Computed values

* amorphous HfO2 with a surface fluorine density of 6.7 nm⁻², F atom (bonded to C; one of 2 alike) of intact adsorbed CHF3, at a coverage of 0.84/nm²: r2SCAN ΔSCF on r2SCAN+rVV10 geometries (remark: its lab check passed, but had no case like this; one small patch, and a learned potential made the glass; the surface is metastable, as it has a lower form) E_B(F 1s) (adsorbate-free surface E_vac = 0, calibrated to one experimental line) 694.51 eV
* AlN(0001) with 0.75 F per top-layer Al atom, surface F atom (bonded to Al, and to In of the adsorbate; 0.1 Å below the adsorbate-free surface's top heavy atom) beside intact adsorbed InMe3, at a coverage of 1.00/nm²: PBEsol ΔSCF on r2SCAN+rVV10 geometries (remark: its lab check passed, but had no case like this; the slab has an unscreened polarization field; partly dissociated, with a bond stretched by over 18%; the slab's own field lowers the top's lines by roughly 0.55 eV against the substrate's; at best metastable, as a reacted form is lower; a bond of the surface opens) E_B(F 1s) (adsorbate-free surface E_vac = 0, calibrated to one experimental line) 692.10 eV